Calculated properties

Within r2SCAN, Mn2CoGaC (P4/mmm) is found to have a width of the hyperbolic region of 0.00 eV and a mean imaginary part of the interband dielectric function from 800 to 2500 nm of 29.

monoclinic Al₂Br₈Pt (No. 12) was studied in r²SCAN+rVV10 shifted to the HSE06 gap, where its n(0) equals 1.88, its high-frequency dielectric constant equals 3.54, its n at 589 nm equals 1.93, its double refraction at long wavelengths equals 0.194, its 589 nm birefringence equals 0.230 and its Vd equals 23.

Within r2SCAN, tetragonal MgPt₆V (No. 123) is found to have a heat of formation of -0.61 eV/atom.

Within HSE06, triclinic BrCl₆Cs₂Nb (No. 2) is found to have a calculated bandgap of 1.53 eV.

monoclinic BaMgP₂O₇ (barium magnesium pyrophosphate) (No. 14) was studied in r2SCAN, where its C11 equals 114 GPa, its C12 equals 50.0 GPa, its C13 equals 49.4 GPa, its C22 equals 154 GPa, its C23 equals 45.7 GPa and its C33 equals 62.8 GPa.

Within HSE06, tetragonal Br₂F₁₁Rb (No. 140) is found to have a calculated bandgap of 4.46 eV.

LaMg14Ni (Amm2) was studied in r2SCAN, where its electronic DOS at the Fermi energy equals 0.45 per eV per atom.

Within r2SCAN, tetragonal LaRu₂Ta (No. 123) is found to have an interband ε2 at 0.5 eV of 35, an interband ε2 at 0.75 eV of 39, an interband ε2 at 1 eV of 44, an interband ε2 at 1.25 eV of 36, an interband ε2 at 1.5 eV of 30 and an interband ε2 at 2 eV of 24.

Within r²SCAN+U, tetragonal CaMg₃₀O₃₂V (No. 123) is found to have a per-atom electron population of the occupied V(3d) states of 3.6, a VBM-referenced center of mass of the occupied V 3d partial DOS of -1.07 eV, a per-atom electron population of the occupied O(2p) states of 5.5 and a VBM-referenced center of mass of the occupied O 2p partial DOS of -4.83 eV.

Within r2SCAN, orthorhombic InLu₂Ni₂ (No. 65) is found to have a L* (CIELAB colour) of 78, a CIELAB a* of 3, a color parameter b* of 4 and a CIELAB chroma C* of 5.

tetragonal Br₂Cl₅Cu₂Rb₃ (No. 139) was studied in r²SCAN+rVV10, where its shortest Cu–Cl distance equals 2.39 Å, its shortest Cu–Br distance equals 2.53 Å and its shortest Rb–Cl distance equals 3.31 Å.

monoclinic Ba₂In₂Rh (No. 12) was studied in r2SCAN, where its average Bader volume of Ba equals 31.2 Å3, its average Bader volume of Rh equals 28.5 Å3 and its average Bader volume of In equals 35.4 Å3.